Relaxed structures from a DFT study of La at the coincidence interface of Cu(111) with β-Si3N4(0001)

They can include metastable forms and reference structures, such as a clean host or a free molecule. Learned potentials proposed many of the starting structures, and made any amorphous part.

A slab (Cu60LaN32Si24), relaxed in r2SCAN with the first 23 atoms held:
117
Lattice="7.5849 0 0 -3.7924 6.5687 0 0 0 37.65" pbc="T T F"
N 2.398 0.211 15.464
N 6.218 1.977 15.464
Si 0.215 2.674 15.516
N 0.006 4.386 15.549
N 2.779 4.402 15.464
Si -1.581 5.061 15.516
Si 1.384 5.423 15.516
Si 2.376 1.151 16.909
Si 5.415 1.488 16.909
N 1.024 2.183 16.947
N 3.798 2.197 16.91
Si 3.604 3.951 16.909
N -2.411 4.607 16.947
N 1.406 6.37 16.947
Cu 0.073 2.856 18.585
Cu -1.353 5.094 18.585
Cu 1.298 5.21 18.585
Cu 3.698 0.677 18.944
Cu 5.165 2.87 18.944
Cu 2.532 3.043 18.944
Cu 1.276 0.68 18.962
Cu 6.373 0.77 18.962
Cu 3.747 5.14 18.962
N 0.006 4.386 6.497
N 2.367 0.26 6.712
N 6.191 1.925 6.712
N 2.837 4.405 6.712
Si -0.025 2.71 6.966
Si 1.473 5.197 6.966
Si -1.43 5.251 6.967
Si 2.403 1.184 8.116
Si 5.373 1.495 8.116
Si 3.619 3.911 8.116
N 3.798 2.196 8.157
N 1.031 2.269 8.218
N -2.34 4.557 8.218
N 1.327 6.332 8.218
N 2.35 0.248 9.64
N 6.21 1.916 9.64
N 0.006 4.386 9.645
N 2.835 4.425 9.64
Si 0.184 2.659 9.695
Si -1.579 5.095 9.695
Si 1.413 5.404 9.695
Si 2.412 1.17 11.1
Si 5.38 1.509 11.1
N 1.013 2.193 11.131
N 3.798 2.196 11.111
Si 3.603 3.91 11.1
N -2.397 4.61 11.131
N 1.402 6.355 11.131
N 2.387 0.226 12.563
N 6.211 1.96 12.563
Si 0.203 2.672 12.588
N 0.006 4.386 12.589
N 2.797 4.404 12.563
Si -1.577 5.072 12.588
Si 1.392 5.414 12.588
Si 2.409 1.169 14.017
Si 5.383 1.508 14.017
N 1.01 2.185 14.037
N 3.798 2.196 14.043
Si 3.603 3.913 14.017
N -2.403 4.617 14.038
N 1.41 6.357 14.037
Cu 0.004 4.388 20.651
Cu 5.051 0.001 20.926
Cu -1.216 2.217 20.938
Cu 1.267 2.209 20.925
Cu -2.513 4.383 20.927
Cu 2.495 4.416 20.938
Cu -1.266 6.531 20.94
Cu 0.005 0.009 20.982
Cu 3.797 2.199 20.963
Cu -0.001 1.48 23.004
Cu 2.52 1.463 22.993
Cu 5.067 1.473 22.994
Cu -1.251 3.672 22.958
Cu 1.245 3.671 22.954
Cu 3.782 3.673 22.993
Cu -2.527 5.846 23.004
Cu -0.003 5.834 22.958
Cu 2.518 5.852 23.002
Cu 3.784 0.743 25.04
Cu -0.009 2.942 25.045
Cu 2.51 2.938 25.04
Cu 5.047 2.943 25.04
Cu -1.274 5.124 25.048
Cu 1.248 5.127 25.045
Cu 1.243 0.746 25.062
Cu 6.316 0.741 25.062
Cu 3.783 5.136 25.062
Cu 2.508 0.019 27.1
Cu 5.051 0.017 27.109
Cu -1.272 2.203 27.099
Cu 1.245 2.205 27.108
Cu 3.779 2.207 27.108
Cu -2.543 4.404 27.109
Cu -0.015 4.398 27.112
Cu 2.517 4.406 27.099
Cu 7.572 0.018 27.174
Cu 2.49 1.473 29.147
Cu 5.053 1.476 29.148
Cu 3.77 3.692 29.147
Cu -0.019 1.514 29.233
Cu -1.282 3.67 29.166
Cu 1.242 3.676 29.165
Cu -2.519 5.844 29.235
Cu 2.48 5.844 29.233
Cu -0.023 5.864 29.163
Cu 1.259 0.755 31.217
Cu 3.769 0.797 31.162
Cu 6.281 0.761 31.215
Cu 2.532 2.926 31.161
Cu 5.001 2.929 31.162
Cu 3.766 5.116 31.219
La -0.02 4.423 31.73

A slab (Cu59LaN32Si24), relaxed in r2SCAN with the first 23 atoms held:
116
Lattice="7.5849 0 0 -3.7924 6.5687 0 0 0 37.65" pbc="T T F"
N 2.398 0.211 15.464
N 6.218 1.977 15.464
Si 0.215 2.674 15.516
N 0.006 4.386 15.549
N 2.779 4.402 15.464
Si -1.581 5.061 15.516
Si 1.384 5.423 15.516
Si 2.376 1.151 16.909
Si 5.415 1.488 16.909
N 1.024 2.183 16.947
N 3.798 2.197 16.91
Si 3.604 3.951 16.909
N -2.411 4.607 16.947
N 1.406 6.37 16.947
Cu 0.073 2.856 18.585
Cu -1.353 5.094 18.585
Cu 1.298 5.21 18.585
Cu 3.698 0.677 18.944
Cu 5.165 2.87 18.944
Cu 2.532 3.043 18.944
Cu 1.276 0.68 18.962
Cu 6.373 0.77 18.962
Cu 3.747 5.14 18.962
N 0.006 4.386 6.497
N 2.367 0.26 6.712
N 6.191 1.925 6.712
N 2.837 4.405 6.712
Si -0.025 2.71 6.966
Si 1.473 5.197 6.967
Si -1.43 5.251 6.967
Si 2.403 1.184 8.116
Si 5.373 1.495 8.116
Si 3.619 3.911 8.116
N 3.798 2.196 8.157
N 1.031 2.269 8.218
N -2.34 4.557 8.218
N 1.327 6.332 8.218
N 2.35 0.248 9.64
N 6.21 1.916 9.64
N 0.006 4.386 9.645
N 2.835 4.425 9.64
Si 0.184 2.659 9.695
Si -1.579 5.095 9.695
Si 1.413 5.404 9.695
Si 2.412 1.17 11.101
Si 5.38 1.509 11.101
N 1.013 2.193 11.131
N 3.798 2.196 11.111
Si 3.603 3.91 11.101
N -2.397 4.61 11.131
N 1.402 6.355 11.132
N 2.387 0.226 12.563
N 6.211 1.96 12.563
Si 0.203 2.672 12.588
N 0.006 4.386 12.589
N 2.797 4.404 12.563
Si -1.577 5.072 12.588
Si 1.392 5.414 12.588
Si 2.409 1.169 14.017
Si 5.383 1.508 14.017
N 1.01 2.185 14.037
N 3.798 2.196 14.043
Si 3.603 3.913 14.017
N -2.403 4.617 14.038
N 1.41 6.357 14.038
Cu 0.003 4.385 20.649
Cu -1.218 2.213 20.938
Cu 1.264 2.208 20.926
Cu -2.515 4.381 20.926
Cu 2.493 4.415 20.939
Cu -1.268 6.528 20.941
Cu 1.257 6.566 20.929
Cu 0.003 0.007 20.984
Cu 3.795 2.194 20.957
Cu -0.005 1.473 23.007
Cu 2.518 1.456 22.992
Cu 5.064 1.468 22.989
Cu -1.252 3.666 22.951
Cu 1.242 3.668 22.955
Cu 3.78 3.667 22.987
Cu -2.532 5.837 23.006
Cu -0.005 5.826 22.959
Cu 2.518 5.846 23.011
Cu 3.789 0.73 25.034
Cu -0.015 2.936 25.041
Cu 2.51 2.932 25.033
Cu 5.049 2.935 25.031
Cu -1.275 5.108 25.041
Cu 1.243 0.735 25.056
Cu 6.307 0.734 25.072
Cu 1.249 5.119 25.056
Cu 3.78 5.119 25.072
Cu 1.237 2.205 27.083
Cu 3.783 2.199 27.072
Cu 6.303 2.195 27.112
Cu -0.015 4.39 27.118
Cu 2.511 4.401 27.133
Cu 5.037 4.39 27.119
Cu -1.28 6.567 27.074
Cu 1.264 6.566 27.15
Cu 3.759 6.567 27.156
Cu 2.505 1.468 29.069
Cu -0.046 1.451 29.167
Cu 5.05 1.451 29.162
Cu -1.286 3.658 29.164
Cu 1.253 3.692 29.157
Cu 3.762 3.682 29.156
Cu -2.577 5.845 29.163
Cu -0.001 5.843 29.161
La 2.506 5.84 30.971
Cu 1.29 0.773 31.14
Cu 3.714 0.771 31.137
Cu 2.504 2.865 31.137
Cu 5.024 2.921 31.148
Cu -0.01 2.935 31.152
Cu -1.296 5.13 31.152

A slab (Cu60N32Si24), relaxed in r2SCAN with the first 23 atoms held:
116
Lattice="7.5849 0 0 -3.7924 6.5687 0 0 0 37.65" pbc="T T F"
N 2.398 0.211 15.464
N 6.218 1.977 15.464
Si 0.215 2.674 15.516
N 0.006 4.386 15.549
N 2.779 4.402 15.464
Si -1.581 5.061 15.516
Si 1.384 5.423 15.516
Si 2.376 1.151 16.909
Si 5.415 1.488 16.909
N 1.024 2.183 16.947
N 3.798 2.197 16.91
Si 3.604 3.951 16.909
N -2.411 4.607 16.947
N 1.406 6.37 16.947
Cu 0.073 2.856 18.585
Cu -1.353 5.094 18.585
Cu 1.298 5.21 18.585
Cu 3.698 0.677 18.944
Cu 5.165 2.87 18.944
Cu 2.532 3.043 18.944
Cu 1.276 0.68 18.962
Cu 6.373 0.77 18.962
Cu 3.747 5.14 18.962
N 0.006 4.386 6.497
N 2.367 0.26 6.713
N 6.191 1.925 6.713
N 2.837 4.404 6.713
Si -0.025 2.71 6.967
Si 1.473 5.197 6.968
Si -1.43 5.251 6.968
Si 2.404 1.184 8.117
Si 5.373 1.495 8.117
Si 3.619 3.911 8.117
N 3.799 2.196 8.157
N 1.031 2.269 8.219
N -2.34 4.557 8.219
N 1.327 6.332 8.219
N 2.35 0.248 9.641
N 6.21 1.916 9.641
N 0.006 4.386 9.645
N 2.835 4.425 9.641
Si 0.184 2.659 9.696
Si -1.579 5.095 9.696
Si 1.413 5.404 9.696
Si 2.412 1.17 11.101
Si 5.38 1.509 11.101
N 1.013 2.193 11.132
N 3.798 2.196 11.111
Si 3.603 3.91 11.101
N -2.397 4.61 11.132
N 1.402 6.355 11.132
N 2.387 0.226 12.564
N 6.211 1.96 12.564
Si 0.203 2.672 12.588
N 0.006 4.386 12.589
N 2.797 4.404 12.564
Si -1.577 5.072 12.588
Si 1.392 5.414 12.588
Si 2.41 1.169 14.017
Si 5.383 1.508 14.017
N 1.011 2.185 14.038
N 3.798 2.196 14.043
Si 3.603 3.913 14.017
N -2.403 4.617 14.038
N 1.41 6.357 14.038
Cu 0.004 4.389 20.651
Cu 5.051 0.001 20.928
Cu -1.216 2.218 20.939
Cu 1.265 2.211 20.926
Cu -2.511 4.384 20.926
Cu 2.494 4.419 20.94
Cu -1.266 6.531 20.941
Cu 0.003 0.01 20.982
Cu 3.796 2.198 20.957
Cu 0 1.478 23.005
Cu 2.521 1.463 22.991
Cu 5.066 1.474 22.988
Cu -1.25 3.673 22.957
Cu 1.246 3.672 22.955
Cu 3.781 3.673 22.987
Cu -2.529 5.846 23.004
Cu -0.002 5.833 22.958
Cu 2.52 5.854 23.009
Cu 3.794 0.74 25.039
Cu -0.003 2.94 25.041
Cu 2.517 2.936 25.039
Cu 5.051 2.942 25.031
Cu -1.269 5.121 25.041
Cu 1.252 0.745 25.062
Cu 6.315 0.743 25.067
Cu 1.254 5.125 25.053
Cu 3.788 5.128 25.066
Cu 2.52 0.014 27.098
Cu 5.05 0.017 27.129
Cu 7.569 0.017 27.135
Cu -1.275 2.214 27.099
Cu 1.248 2.214 27.105
Cu 3.785 2.21 27.097
Cu -2.538 4.398 27.109
Cu -0.014 4.397 27.107
Cu 2.516 4.401 27.116
Cu 2.511 1.481 29.117
Cu -1.281 3.671 29.147
Cu -0.041 1.465 29.175
Cu 5.062 1.465 29.172
Cu 1.254 3.703 29.172
Cu 3.768 3.699 29.169
Cu -2.571 5.852 29.174
Cu 0.01 5.854 29.171
Cu 2.511 5.861 29.232
Cu 1.283 0.773 31.124
Cu 3.741 0.774 31.124
Cu -0.02 2.948 31.125
Cu 2.512 2.897 31.123
Cu 5.042 2.95 31.123
Cu -1.278 5.128 31.125
